Task: estimate the LDA + Landauer transport result for Mn on the Cu site at the (112)[1-10] symmetric tilt grain boundary of θ-CuAl2 (GB solute coverage = 1.21 atoms nm⁻²) (remark: the same calculation in r2SCAN missed its lab check on pure metals' clean boundaries; may include another fault beside the boundary; a lower structure may exist; the functionals differ widely on the added resistance; what a magnetic solute adds depends strongly on the functional; the functionals differ on the solute's moment; may not be converged; its magnetic state is unsure).
Answer: ΔRA relative to the clean boundary 0.252 fΩ m², area-normalized resistance 0.746 fΩ m², electron reflection coefficient R (mean) 43.8 % and Landauer conductance per unit cross-sectional area 0.5870 ×10¹⁵ S/m²